DFT results

When a Zn atom (bonded to 4 O; 2.99 Å from the defect) at interstitial H (charge +1; as a hydroxyl; nearest metals Zn at 2.4 Å, Zn at 2.5 Å, Zn at 2.5 Å, In at 2.6 Å and Zn at 2.6 Å) in amorphous In-Zn oxide (In:Zn = 1:2) is calculated with LAK on r2SCAN geometries (remark: such values missed their lab check; a learned potential made the glass; the sign means little, as η is near 1), the ⁶⁷Zn quadrupole coupling C_Q (eQV_zz/h) is -14.6 MHz.
When a Zn atom (with a share of the trapped electrons; neighbours O at 1.94, 2.04 and 2.08 Å; nearest metal Zn at 2.40 Å; 4.01 Å from the defect) at interstitial H (charge -1; as a hydroxyl; nearest metals Zn at 2.3 Å, Zn at 2.3 Å, Ga at 2.4 Å, Zn at 2.4 Å and Zn at 2.6 Å) in Ga-Zn-O in the amorphous phase (Ga:Zn at. ratio 1:5) is calculated with DFT-r2SCAN (remark: such values missed their lab check; a learned potential made the glass; it may ionize in a larger cell; metals trap two of the electrons, and in HSE06 such forms are almost never as stable as charge +1), the ⁶⁷Zn quadrupole coupling C_Q (eQV_zz/h) is -16.5 MHz and the electric-field-gradient (EFG) asymmetry η is 0.47.
When a Zn atom (bonded to 3 O; to 4 O without the defect; 1.93 Å from the defect) at an O vacancy (charge 0; the missing O was bonded to 4 Zn; nearest metals Zn at 1.7 Å, Zn at 1.8 Å, Zn at 1.9 Å, Zn at 2.1 Å and Zn at 3.2 Å) in In-Zn-O in the amorphous phase (In:Zn at. ratio 1:5) is calculated with DFT-r2SCAN (remark: such values missed their lab check; a learned potential made the glass; it may ionize in a larger cell), the ⁶⁷Zn quadrupole coupling C_Q (eQV_zz/h) is 24.9 MHz and the electric-field-gradient (EFG) asymmetry η is 0.16.
When a Zn atom (bonded to 4 O; 2.40 Å from the defect) at interstitial H (charge +1; as a hydroxyl; nearest metals Zn at 2.3 Å, Zn at 2.4 Å, Zn at 2.5 Å, Zn at 2.8 Å and In at 3.3 Å) in In-Zn-O in the amorphous phase (In:Zn at. ratio 1:3) is calculated with LAK on r2SCAN geometries (remark: such values missed their lab check; a learned potential made the glass; includes a lasting rearrangement of the glass), the ⁶⁷Zn quadrupole coupling C_Q (eQV_zz/h) is -21.1 MHz.
When a Zn atom (bonded to 5 O; 3.22 Å from the defect) at an O vacancy (charge 0; the missing O was bonded to 2 In and 1 Ga; nearest metals In at 1.4 Å, In at 2.3 Å, Ga at 2.4 Å, In at 3.1 Å and Zn at 3.2 Å) in amorphous InGaZnO4 (cooled at 3 K/ps) is calculated with DFT-r2SCAN (remark: such values missed their lab check; a learned potential made the glass), the ⁶⁷Zn quadrupole coupling C_Q (eQV_zz/h) is -17.3 MHz and the electric-field-gradient (EFG) asymmetry η is 0.81.
We ran DFT-r2SCAN on a Zn atom (bonded to 4 O at 1.91 to 2.16 Å) in Ga-Zn-O in the amorphous phase (Ga:Zn at. ratio 1:2) (defect-free, quenched sample 4) (remark: such values missed their lab check; a learned potential made the glass) and found that its ⁶⁷Zn quadrupole coupling C_Q (eQV_zz/h) is -25.0 MHz and its electric-field-gradient (EFG) asymmetry η is 0.78.
When a Zn atom (bonded to 4 O at 1.93 to 2.02 Å) in amorphous phase of In-Ga-Zn-O with 5:1:6 cation stoichiometry (defect-free, quenched sample 6) is calculated with HSE06 on r2SCAN geometries (remark: such values missed their lab check; a learned potential made the glass), the ⁶⁷Zn quadrupole coupling C_Q (eQV_zz/h) is 18.7 MHz.